Ti$_2$AgZn (P4/mmm) was studied in optB86b-vdW, where its enthalpy of formation equals -0.06 eV atom⁻¹.
Within r2SCAN+U, K$_3$FeO$_2$(O$_2$) (C2/c) is found to have an enthalpy of formation of -1.42 eV atom⁻¹.
Na$_3$LaI$_3$Br$_3$ (P2$_1$/c) was studied in r2SCAN+rVV10, where its enthalpy of formation equals -1.75 eV atom⁻¹.
Mn3Sb2O6 (P1) was studied in r2SCAN+U, where its enthalpy of formation equals -1.69 eV atom⁻¹.
Within r2SCAN+U, Ni$_3$(BO$_3$)$_2$ (Pnnm) is found to have an enthalpy of formation of -1.90 eV atom⁻¹.
Within DFT-r2SCAN, SmTaO4 (P2/c) is found to have an enthalpy of formation of -3.54 eV atom⁻¹.
Within r2SCAN+U, CsCrF4 (C2/c) is found to have an enthalpy of formation of -3.08 eV atom⁻¹.
Within r2SCAN+U, AlCr2Ta3O12 (I41md) is found to have an enthalpy of formation of -3.00 eV atom⁻¹.
CeNi$_5$Ga$_3$ (Cmcm) was studied in DFT-r2SCAN, where its enthalpy of formation equals -0.39 eV atom⁻¹.
Within r2SCAN+rVV10, AgRhF$_6$ (R$\bar{3}$) is found to have an enthalpy of formation of -1.60 eV atom⁻¹.
Mn$_2$V$_3$O$_8$ (C2/m) was studied in DFT-r2SCAN, where its enthalpy of formation equals -2.43 eV atom⁻¹.
Within r2SCAN+U, Li$_3$Mn$_2$(PO$_4$)$_3$ (P2$_1$/c) is found to have an enthalpy of formation of -2.45 eV atom⁻¹.